{"compound": "Mg and Ge co-doped wurtzite AlN (12.5% and 12.5% of cation sites, respectively)", "system": "stress-free, one quasi-random Al36Mg6Ge6N48 cell", "method": "r2SCAN+rVV10", "mean Born effective charge of nitrogen at right angles to the c axis [e]": -2.52, "Z*_33(N), mean, with axis 3 along c [e]": -2.66}
{"compound": "amorphous SiO2 with 4.1 OH/nm²", "system": "band of the Si-O stretch of OH bonded to Si (mixed with the bend of OH bonded to Si; motion of the slab's own bonds; one mode per cell) at the reacting site after the step O-H* + SiH2I2 → O-SiH2I* + HI, 1.5 nm² cell", "method": "r2SCAN+rVV10", "remark": "not checked against measurements; one small patch, and a learned potential made the glass; the product may have lower forms", "IR intensity per cell from the dynamic dipole normal to the surface [km/mol]": 58}
{"compound": "amorphous HfO2 with 6.7 OH/nm²", "system": "inhibitor layer of trimethoxy(phenyl)silane (bound by SiPh(OMe)3 + H* → SiC8H11O2* + CH4O), 1.19 nm² cell", "method": "HSE06-D3(BJ)//r2SCAN+rVV10", "remark": "r2SCAN+rVV10 missed its lab check on layers' densities and losses; one patch of a glass that a learned potential made; sensitive to the site", "differential adsorption reaction energy per molecule, 0 → 0.8 molecules/nm² (negative = exothermic) [eV]": -1.45, "differential adsorption reaction energy per molecule, 0.8 → 1.7 molecules/nm² (negative = exothermic) [eV]": -1.23, "differential adsorption reaction energy per molecule, 1.7 → 2.5 molecules/nm² (negative = exothermic) [eV]": -0.64, "differential adsorption reaction energy per molecule, 2.5 → 3.3 molecules/nm² (negative = exothermic) [eV]": 0.69}
{"compound": "Ca3Ag8", "space_group": "Im-3m", "system": "r2SCAN structure", "method": "r2SCAN+SOC + Boltzmann transport with a constant mean free path", "remark": "the same calculation in r2SCAN missed its lab check", "Hall carrier concentration n_H at 295 K (from the magnitude of the mean R_H) [×10²² cm⁻³]": 1.59, "carrier Hall mobility normalised to a mean free path of 1 nm at 295 K [cm²/Vs]": 1.89}
{"compound": "gaseous SnH2Me2", "system": "name: dihydridodimethyltin", "method": "ωB97M-V//ωB97X-D3(BJ)", "remark": "the ion is at best metastable", "rms radius of the anion orbital holding the extra electron after geometry relaxation [Å]": 2.5}
{"compound": "bare TiN(100)", "system": "reaction [C4H9S]* + TiCl4 → Cl* + [C4H9S]TiCl3 at a full inhibitor layer of butanethiol (bound by BuSH → C4H9S* + ½ H2; 5.6 per nm²), less one molecule per cell,, 1.78 nm² cell", "method": "r2SCAN+rVV10", "remark": "not checked against measurements; from a constrained structure, not a true saddle; the reference layer relaxed to a lower form", "saddle-point energy relative to the isolated reactants [eV]": 0.42}
{"compound": "Rh", "space_group": "Fm-3m, cubic", "system": "tungsten replacing rhodium at the intrinsic stacking fault on the (111) plane", "method": "r²SCAN", "QTAIM charge of W in the site adjacent to the fault plane [e]": 1.17, "d_NN(W), site closest to fault plane [Å]": 2.657, "QTAIM charge of W at a site remote from the fault [e]": 1.18, "d_NN(W) far from the fault [Å]": 2.666, "relaxation volume at a bulk-like site far from the fault plane [Å³]": 1.8}
{"compound": "bare Cu2O(111) surface", "system": "ordered monolayer of the thiol C4H10S (R-SH → RS* + H*, R = butyl, H* on a surface anion)", "method": "optB88-vdW on rev-vdW-DF2 geometries", "remark": "this kind of calculation missed its lab check; a non-stoichiometric surface may be more stable; at one density or more, the molecules pull a cation off the surface, and may etch it; at one density or more, includes a rearrangement of the surface", "preferred areal density based on per-molecule energy (3.23 versus 4.84) [molecules/nm²]": 3.23}